Within PET-OMAD-S (machine-learned potential), Pb3S2Se (space group #139) is found to have a compression modulus of 51 GPa.

Within MACE-MPA-0 (machine-learned potential), FeCo2Ni4Zn (space group #25) is found to have a compression modulus of 181 GPa.

C15 Pt2Y was studied in DFT (LDA), where its compression modulus equals 197 GPa.

Within MACE-MPA-0 (machine-learned potential), YSi2TaO8 (space group I-4m2) is found to have a compression modulus of 194 GPa.